[harmonic transition-state theory on r2SCAN+rVV10//rev-vdW-DF2] RhCl(CO)₂* dissociation to RhCl(CO)* and CO* on Al–Rh-terminated RhAl(110) with an adlayer of 15.8 Al atoms nm⁻², 1.01 nm² cell (remark: the same calculation in rev-vdW-DF2 missed its lab check on clean surfaces' barriers; the barrier may be far too high, as the path may not begin at the reactant's lowest pose; the saddle has no imaginary mode on a rigid slab; the surface itself rearranges; may be too fast, as any rise to the separated fragments isn't counted): common logarithm of the reaction probability per molecule striking the surface from the gas at 300 °C = 0.0
[harmonic transition-state theory on RPBE//rev-vdW-DF2] the reaction Mo(CH2CHCH2)Cp(CO)2* → Mo(CH2CCH2)Cp(CO)2* + H* on Mo(321) precovered with 1.8 CH2CHCH2 per nm², 1.67 nm² cell (remark: the layer rearranges into a higher form than its reference, and a lower one may exist; the search may have missed a lower arrangement of the layer; may be too fast, as any rise to the separated fragments isn't counted): log10 of the probability of reaction per impinging gas molecule at 300 °C, provided the layer does not block it = -2.6
[harmonic transition-state theory on rev-vdW-DF2] reaction Rh(CH2CHCHCH2)(Cp)* → Rh(cyclo[CCHCHCHCH])(CH2CHCHCH2)* + H* on Rh(111) precovered with 5.7 NH per nm², 1.57 nm² cell (remark: this method missed its lab check on clean surfaces' barriers; may be too fast, as any rise to the separated fragments isn't counted): log10 of the probability of reaction per impinging gas molecule at 300 °C, provided the layer does not block it = -0.1
[harmonic transition-state theory on rev-vdW-DF2] reaction Ru(PhEt)(chd)* → Ru(chd)* + PhEt* on Ru(0001) precovered with 3.8 NH per nm², 1.59 nm² cell, PhEt: ethylbenzene, chd: 1,3-cyclohexadiene (remark: this method missed its lab check on clean surfaces' barriers; any barrier to entering the layer is left out; may be too fast, as any rise to the separated fragments isn't counted): log10 of the probability of reaction per impinging gas molecule at 300 °C, provided the layer does not block it = -3.2